Simulation summary

CaThGa3 in Cmcm was studied in DFT-r2SCAN, where its optical reflectivity R at 450 nm equals 53 %, its optical reflectivity R at 550 nm equals 53 %, its optical reflectivity R at 633 nm equals 52 % and its optical reflectivity R at 650 nm equals 52 %.
Within r²SCAN+rVV10 shifted to the HSE06 gap, Al(SH)S in Pm is found to have a photon energy at which the direct absorption coefficient reaches 1 μm⁻¹ of 4.91 eV, a theoretical E_onset − E_g of 0.27 eV, a photon energy at which the direct absorption coefficient reaches 10 μm⁻¹ of 5.44 eV, a linear absorption coefficient (direct transitions, 589 nm) of 0.00 per μm and an ideal solar cell efficiency for a 0.5 μm thick absorber with direct absorption only of 0.0 %.
Within DFT-r2SCAN, Sr2UPuN4 in P2/m is found to have a U magnetic moment of 1.04 μB and a Pu magnetic moment of 4.20 μB.
Within DFT-r2SCAN, Sc3Pd4Ag in R-3m is found to have a Bader volume averaged over Sc sites of 10.5 Å³, a Bader volume averaged over Pd sites of 22.0 Å³ and a Bader volume averaged over Ag sites of 18.4 Å³.
Within r²SCAN+rVV10, C30H24Cl2N8O2 in P-1 is found to have a minimum hydrogen–oxygen bond distance d_min of 1.05 angstrom, a minimum carbon–hydrogen bond distance d_min of 1.08 angstrom, a minimum carbon–nitrogen bond distance d_min of 1.16 angstrom, a shortest C–C bond length of 1.36 angstrom and a minimum carbon–chlorine bond distance d_min of 1.74 angstrom.
Sr2Pd4InSn3 in P-4m2 was studied in DFT-r2SCAN, where its absolute value of the nuclear quadrupole coupling constant of indium equals 48.4 MHz and its maximum indium nuclear quadrupole resonance (NQR) frequency equals 8.07 MHz.
Within r²SCAN+rVV10, C26H16N4O4 in P-1 is found to have a bulk-to-shear modulus ratio of 2.53, a speed of sound (longitudinal) of 3.91 km s⁻¹, a sound velocity v_T (shear mode) of 1.99 km s⁻¹, a Debye sound velocity v_D of 2.23 km s⁻¹, a Debye temperature θ_D of 317 K and an amorphous limit of the lattice thermal conductivity of 1.0 W m⁻¹ K⁻¹.
Within r²SCAN+rVV10 shifted to the HSE06 gap, CaZn2(BO3)2 in P-3 is found to have a photon energy at which the direct absorption coefficient reaches 1 μm⁻¹ of 5.60 eV, a theoretical E_onset − E_g of 0.42 eV, a photon energy at which the direct absorption coefficient reaches 10 μm⁻¹ of 6.58 eV, a linear absorption coefficient (direct transitions, 589 nm) of 0.00 per μm and an ideal solar cell efficiency for a 0.5 μm thick absorber with direct absorption only of 0.0 %.
UNi5 in F-43m was studied in DFT-r2SCAN, where its elastic tensor component C11 equals 279 GPa, its elastic tensor component C12 equals 145 GPa and its elastic tensor component C44 equals 90.6 GPa.
Within DFT-r2SCAN, Sc5Sb4Se in Immm is found to have a volume per atom of 24.4 Å³/atom.
HfTiPd2 in P4/mmm was studied in DFT-r2SCAN, where its plasma energy ħω_p equals 4.51 eV, its rms band velocity at the Fermi level equals 4.36 ×10⁵ m/s, its electrical resistivity times electron MFP equals 11.4 ×10⁻¹⁶ Ω m², its min. plasma freq. equals 3.92 eV, its largest principal plasma frequency equals 5.50 eV and its ρλ product along the best axis equals 8.07 ×10⁻¹⁶ Ω m².
The 119Sn Mössbauer spectrum of BaPt2AlSn in P21/m was studied in DFT-r2SCAN, where its δ(Sn) relative to CaSnO3 or SnO2 equals 1.83 mm/s, its Mössbauer quadrupole splitting of tin equals -0.32 mm/s, its electric field gradient V_zz at Sn equals 3.87 ×10²¹ V/m² and its asymmetry parameter of the electric field gradient at Sn equals 0.21.
The 119Sn Mössbauer spectrum of Hf2NbSn in P4/mmm was studied in DFT-r2SCAN, where its δ(Sn) relative to CaSnO3 or SnO2 equals 1.62 mm/s, its Mössbauer quadrupole splitting of tin equals 0.36 mm/s, its electric field gradient V_zz at Sn equals -4.38 ×10²¹ V/m² and its asymmetry parameter of the electric field gradient at Sn equals 0.00.
Within DFT-r2SCAN, SrLa2O4 in Pnma is found to have a n(La 5d) per atom summed over filled states of 1.2, a band center ε_5d − E_VBM of occupied La states of -1.76 eV, a n(La 4f) per atom summed over filled states of 0.2, a band center ε_4f − E_VBM of occupied La states of -0.90 eV, a n(O 2p) per atom summed over filled states of 4.9 and a band center ε_2p − E_VBM of occupied O states of -1.21 eV.
Within DFT-r2SCAN, La3Co2Ga4 in C2/m is found to have a plasma energy ħω_p of 1.97 eV, an rms band velocity at the Fermi level of 2.25 ×10⁵ m/s, an electrical resistivity times electron MFP of 30.9 ×10⁻¹⁶ Ω m², a min. plasma freq. of 1.82 eV, a largest principal plasma frequency of 2.10 eV and a ρλ product along the best axis of 26.6 ×10⁻¹⁶ Ω m².
Within DFT-r2SCAN, K3NbO(HF2)F5 in C2/c is found to have an effective hole mass parallel to b of 11 m_e and an effective hole mass 15° away from the [10−1] direction of 46 m_e.
Within r²SCAN+rVV10 shifted to the HSE06 gap, SiOF2 in Pnna is found to have a RI (long-wavelength limit) of 1.34, an ε_∞ of 1.80, a refractive index n (λ = 589 nm) of 1.35, a long-wavelength refractive-index anisotropy of 0.010, a birefringence (λ = 589 nm) of 0.010 and an Abbe number of 110.
Within r²SCAN+rVV10, Ag3SbCl8 in C222 is found to have a volume per atom of 26.3 Å³/atom.
Within DFT-r2SCAN, CuZn2AlS4 in I-42m is found to have a volume per atom of 19.0 Å³/atom.
BaInBi2 in C2/c was studied in r²SCAN+rVV10, where its heat of formation equals -0.60 eV/atom.
Within DFT-r2SCAN, Li3Nd2(BO3)3 in P21/c is found to have a heat of formation of -2.94 eV/atom.
Within DFT-r2SCAN, CaLaCu2Ge4 in Amm2 is found to have an interband ε_2 at 0.5 eV of 56, an interband ε_2 at 0.75 eV of 37, an interband ε_2 at 1 eV of 26, an interband ε_2 at 1.25 eV of 21, an interband ε_2 at 1.5 eV of 20 and an interband ε_2 at 2 eV of 17.
Within DFT-r2SCAN, HfTi2Ir in Immm is found to have an elastic tensor component C44 of 78.9 GPa, an elastic tensor component C55 of 72.9 GPa and an elastic tensor component C66 of 90.9 GPa.
Within DFT-r2SCAN, La2O2(O2) in Amm2 is found to have a bulk-to-shear modulus ratio of 2.16, a speed of sound (longitudinal) of 5.23 km s⁻¹, a sound velocity v_T (shear mode) of 2.80 km s⁻¹, a Debye sound velocity v_D of 3.13 km s⁻¹, a Debye temperature θ_D of 373 K and an amorphous limit of the lattice thermal conductivity of 0.97 W m⁻¹ K⁻¹.